Calculated properties

Sc₂SbI₂ (space group P3̄m1) was studied in r²SCAN, where its magnetization M equals 0.0 μB/atom.
Within r²SCAN, rock salt gallium nitride (space group Fm3̄m) is found to have a magnetization M of 0.0 μB/atom.
Within r²SCAN+rVV10, Ag₂Hg₂CdTe₄ (space group I4̄2m) is found to have a magnetization M of 0.0 μB/atom.
Within PBEsol, Ba₄Ni₃H₁₂ (space group Im3̄m) is found to have a magnetization M of 0.0 μB/atom.
ZrRuOsSi (space group P4/nmm) was studied in r²SCAN, where its magnetization M equals 0.0 μB/atom.
Within r²SCAN, ScCoGe (space group P-62m) (remark: the magnetic order is undecided) is found to have a magnetization M of 0.1 μB/atom.
Within r²SCAN+rVV10, Ga₆Sn₂GeSe₉ (space group P31m) is found to have a magnetization M of 0.0 μB/atom.
Within r²SCAN, calcium pyrotantalate (space group P2₁) is found to have a magnetization M of 0.0 μB/atom.
MgGa5N6 (space group P31m) was studied in r²SCAN, where its magnetization M equals 0.0 μB/atom.
Ba₂CuTeO₆ (space group P1̄) was studied in r²SCAN+U, where its magnetization M equals 0.0 μB/atom.
Ti₃N₇ (space group I4/mmm) was studied in r²SCAN, where its magnetization M equals 0.0 μB/atom.
Within r²SCAN+rVV10, Ca3AlGeTe2 (space group R3m) is found to have a magnetization M of 0.0 μB/atom.